formula	symmetry	functional	highest polar longitudinal frequency [cm-1]
LaYCu2O2Te2	P4mm, #99	r2SCAN	527